Simulation summary

* intermetallic Fe10Pt17Al3 (No. 2): DFT (r2SCAN) formation enthalpy -0.45 eV atom⁻¹
* Ba2In2O5 (Ima2): r2SCANh formation enthalpy -2.32 eV atom⁻¹
* K2W7S16 (Pc): r2SCAN+rVV10 formation enthalpy -0.92 eV atom⁻¹
* Pb3Bi24ThTe20Se5S3 (No. 8): DFT (r2SCAN) formation enthalpy -0.34 eV atom⁻¹